| crystal | space group | system | method | remark | result |
|---|---|---|---|---|---|
| OH-terminated m-HfO2(-111) (terminal OH: 2.3 nm⁻², bridging OH: 2.3 nm⁻²) | - | surface O atom (bonded to H and Hf, and to Al of the adsorbate; 0.3 Å above the adsorbate-free surface's top heavy atom) beside intact adsorbed AlMeCl2, adsorbate coverage of 0.76 per nm² | r2SCAN+rVV10 | a bond of the surface opens | d(O–H) 0.96 Å; d(O–Hf) 2.13 Å; O(surface)-Al(adsorbate) bond distance 1.83 Å |
| p(2×2)-O/Ir(111) (0.25 ML, fcc hollow) | - | Co atom (in C3CoNO4; bonded to N, 2 C and O, and to Ir of the surface) of reacted Co(CO)3(NO) (split into C2CoNO3 (on Ir) and CO (on Ir and O)), adsorbate coverage of 0.98 per nm² | PBEsol ΔSCF on r2SCAN+rVV10 geometries | not checked against measurements; other products may be lower; less sure for a transition metal in a compound | Co 2p3/2 CLS after adding the surface's pre-adsorption work function (ref. Co bonded to N and 3 C in Co(CO)3(NO) gas) -3.00 eV |
| amorphous InGaZnO4 (cooled at 3 K/ps) | - | O atom (bonded to 2 In and 1 Ga; 3.99 Å from the defect) at an O vacancy with one H 3.7 Å away (charge -1; as H on metal; the missing O was bonded to 1 In, 1 Ga and 2 Zn; the metals nearest to the vacant site are Ga at 1.2 Å, Ga at 1.7 Å, Ga at 2.8 Å, Zn at 3.0 Å and In at 3.3 Å) | LAK on r2SCAN geometries | such values missed their lab check; a learned potential made the glass; it may ionize in a larger cell; metals trap two of the electrons, and in HSE06 such forms are almost never as stable as charge +1 | nuclear quadrupole coupling constant C_Q of ¹⁷O 4.35 MHz |
| SiO2(101) (α-cristobalite, 4.9 single silanols/nm²) | - | loss peak (mostly the rock of CH3 bonded to N; the higher in wavenumber of 2 such) in the infrared difference spectrum (after less before, reacting groups only, field normal to the surface, 20 cm-1 line width) of the step O-Hf(C5H5)(NMe2)(OH)* + H2O → O-Hf(C5H5)(OH)2* + HNMe2 (earlier: HfCp(NMe2)3 binds at O-H and loses NMe2 as HNMe2, then H2O replaces the grafted group's NMe2 with OH, releasing HNMe2), in-plane cell area of 1.6 nm² | r2SCAN+rVV10 | such values missed their lab check in r2SCAN+rVV10; the product may have lower forms | harmonic wavenumber 1275 1/cm |
| bixbyite In2O3 | - | (F_O–Zn_In) defect complex, charge +1, spin 1/2, on the In site with 6 O at a mean 2.19 Å, about C1 symmetry, nucleus: In with 6 O at 2.12 to 2.38 Å, 2.38 Å from the atom with the most spin | PBEsol on HSE06 geometries | the isotropic part lacks core polarization | A_iso(¹¹⁵In) -87.7 MHz; b(¹¹⁵In) (A∥ = a + 2b) 1.51 MHz |
| amorphous In-Ga oxide (In:Ga = 1:2) | - | O atom (bonded to 3 Ga; 3.49 Å from the defect) at an O vacancy (charge +2; the missing O was bonded to 2 Ga; nearest metals Ga at 1.9 Å, Ga at 2.7 Å, Ga at 2.8 Å, In at 2.8 Å and Ga at 3.1 Å) | LAK on r2SCAN geometries | such values missed their lab check; a learned potential made the glass | nuclear quadrupole coupling constant C_Q of ¹⁷O 3.64 MHz |
| IrF6 + CH3SH → Ir(CH3S)F5 + HF (gas-phase protonolysis) | - | - | ωB97X-D3(BJ) | - | transition-state entropy at 298 K and 1 bar (relative to the separated reactants, quartet path, step 2 of 2) -119.6 J/(mol K); zero-point contribution to the transition-state enthalpy (relative to the separated reactants, quartet path, step 2 of 2) 0.7 kJ/mol |
| InAl3P4 | P-43m | Sn on Al's site, an ordered alloy | r2SCAN | - | net atomic charge of Sn from Bader analysis, defect charge state +1 1.08 e |
| inward diffusive transport of O at the mixed Ni–Si termination of NiSi(010) | - | axis convention b < a < c, the least-bound O of an adlayer with θ(O) = 5.2 nm⁻² (3 per cell), other O atoms remaining on the surface, hop from the preferred site 0–2.15 Å deep to the preferred site 2.15–4.3 Å deep | rev-vdW-DF2 | not checked against measurements; a whole plane shifted sideways, so it may depend on the slab's size; metastable, as a structure with a displaced host atom lies lower; the saddle leads to a state with a displaced host atom; not the effective barrier, as the route passes a lower minimum that would trap the atom | saddle-point energy relative to the initial site, ZPE not included 1.76 eV |
| 4H-SiC | P63mc, No. 186 | (Be_Si–O_i) defect complex, lowest formation energy configuration for each q | HSE06 | a charge isn't stable at this strain; not checked against measurements | ΔE_form (-2% biaxial strain, (001) plane, q = -1, E_F at VBM) 304 meV |
| BN | F-43m | S on N's site next to a vacancy of B, charge +1, spin 1/2, about Cs symmetry | r2SCAN on HSE06 geometries | may be spin-contaminated | sum of B atomic spin populations 0.02 electrons; sum of N atomic spin populations 0.93 electrons; sum of S atomic spin populations 0.05 electrons |
| Hf(NMe2)4 on the clean Re(0001) surface | - | molecular adsorbate, areal density 0.95 nm⁻² | rev-vdW-DF2 | - | shortest N-Re bond length between adsorbate and surface 2.32 Å |
| non-crystalline In–Ga–Zn oxide with [In]:[Ga]:[Zn] = 1:3:6 | - | O atom (bonded to 2 Ga and 2 Zn; 3.38 Å from the defect) at an O vacancy (charge +2; the missing O was bonded to 2 Ga and 1 Zn; nearest metals Ga at 1.6 Å, Ga at 2.0 Å, Zn at 2.4 Å, Ga at 3.3 Å and Zn at 3.3 Å) | r2SCAN | not checked against measurements; a learned potential made the glass; includes a lasting rearrangement of the glass; without the cell's charged background, about 0.2 eV higher per unit of positive charge; with the core hole its sign may differ | initial-state O 1s core-level binding energy shift relative to the O average in the defect-free film 1.24 eV; change in the atom's initial-state O 1s binding energy on introducing the defect 0.09 eV |
| reaction Ru(cymene)(chd)* → Ru(cyclo[C(CH(CH3)2)CHCHC(CH2)CHCH])(chd)* + H* on Ru(0001) precovered with 5.0 O per nm² | - | 1.59 nm² cell, chd: 1,3-cyclohexadiene, cymene: p-cymene | r2SCAN+rVV10//rev-vdW-DF2 | the same calculation in rev-vdW-DF2 missed its lab check on clean surfaces' barriers | forward barrier E_a,fwd, referenced to the adsorbed reactant 0.32 eV; transition-state energy relative to that on the clean surface, both referenced to the gas phase 0.48 eV |
| cubic InP | F-43m, No. 216 | (Be_In–Mg_In) defect complex, charge 0, atom: Be with 4 P at 2.16 to 2.21 Å, part of the defect | HSE06 ΔSCF on r2SCAN geometries | such values missed their lab check, which had only other elements; one k-point can split like atoms by about 0.3 eV | Be 1s XPS chemical shift vs. Be on the In site (q = -1) 0.09 eV |
| the gas-phase reaction LaCp2F → LaCp2 + F | - | - | a collision-limit estimate on ωB97M-V//PBE0-D3(BJ) | not checked against measurements | log10(k∞,max/s⁻¹) at 200 °C -56.2; log10(k∞,max/s⁻¹) at 300 °C -43.4; log10(k∞,max/s⁻¹) at 400 °C -34.4 |